Compound, Space group, System, Theory, Remark, Result
reaction Ni(CH2CHCH2)* → Ni* + CH2CHCH2* on Si-terminated NiSi2(111) precovered with 15.6 Ni per nm², -, 1.15 nm² cell, r2SCAN+rVV10//rev-vdW-DF2, the same calculation in rev-vdW-DF2 missed its lab check on clean surfaces' barriers; the saddle has no imaginary mode on a rigid slab; DFT didn't follow the whole path; the clean surface's value is doubtful; it binds differently on the clean surface, "transition-state destabilisation relative to the clean surface, both energies referenced to the gas (positive = less stable) 1.03 eV"
gaseous Te(iPr)2, -, name: diisopropyltellurium, G0W0@ωB97X-D3(BJ)//ωB97X-D3(BJ), not checked against measurements, "binding energy of occupied level 14 counted down from the HOMO, degenerate levels counted once 22.4 eV; binding energy of occupied level 15 counted down from the HOMO, degenerate levels counted once 25.0 eV"
tin-doped P6₃mc InN with 2.78% substitution on the indium sublattice (8.9×10²⁰ dopant atoms/cm³), -, "periodic array of neutral dopants, at the undoped r2SCAN lattice, no spin-orbit coupling", TASK on r2SCAN geometries, the same calculation in HSE06 missed its lab check, "ΔE_BM (pristine host, rigid-band model, equal electron density) 1.693 eV; rigid-band conductivity effective mass of the pure host at the same free-electron density 0.390 m0; ħω_p (unscreened, undoped host in the RBA, equal electron density) 1.77 eV"
intermediate of the gas-phase ligand exchange Ni(acac)2 + AlH(CH3)2 → NiH(acac) + Al(acac)(CH3)2, -, "triplet, with both the old and the new bonds; acac: acetylacetonate", ωB97M-V//ωB97X-D3(BJ), not checked against measurements; a ground state's spin is unsure, enthalpy change from the free reactants at 298 K -153.0 kJ mol⁻¹
fluorinated wurtzite ZnO(10-10) with 11.9 F per nm², -, "surface Zn atom (bonded to O and 2 F, and to N of the adsorbate; 0.2 Å below the adsorbate-free surface's top heavy atom) beside intact adsorbed SiMe2(NMe2)2, coverage 0.75 per nm²", r2SCAN ΔSCF on r2SCAN+rVV10 geometries, "its lab check passed, but had no case like this; the surface is metastable, as it has a lower form; a bond of the surface opens", ΔBE(Zn 2p3/2) vs. the substrate peak -0.05 eV; initial-state Zn 2p3/2 chemical shift referenced to the substrate signal -0.58 eV; Zn 2p3/2 core-level shift from the substrate line (final-state part only) 0.53 eV
monoclinic ZrO2, P21/c, "La on Zr's site next to Nb on Zr's site, in its lowest form at each charge", HSE06, its two charges lie on unlike sites or axes; not checked against measurements, "acceptor ionization energy (0/1−) 4.03 eV; dε(0/-1)/dP, referenced to the VBM 4 meV/GPa; pressure coefficient of E_C − ε(0/-1) -8 meV/GPa"
"GeH2(OH)-SeGeH3 + H3O⁺ (aq), TS3 of acid hydrolysis of Ge-Se, GeSe cluster model", -, "3 further explicit waters, etchant at 1 mol/L, associative path; at this point: Ge-Se breaks and H transfer", ωB97M-V/SMD//B3LYP-D4, -, Wiberg index of the scissile Ge–Se bond to the leaving group 0.16; IAO partial charge of the central Ge 1.14 e; IAO partial charge of the leaving selenium atom -0.20 e
amorphous In-Zn-O with In:Zn = 1:2, -, "O atom (neighbours Zn at 2.03 Å (which has 4 O), In at 2.09 Å (4 O), In at 2.11 Å (5 O); 2.53 Å from the defect) at an O vacancy holding one H (charge +1; as H on metal; the missing O was bonded to 2 In and 1 Zn; nearest metals Zn at 1.8 Å, In at 2.0 Å, In at 2.3 Å, In at 3.2 Å and Zn at 3.5 Å)", r2SCAN ΔSCF, "not checked against measurements; a learned potential made the glass; without the cell's charged background, about 0.2 eV higher per unit of positive charge", ΔE_B(O 1s) with respect to the pristine-film O average 0.35 eV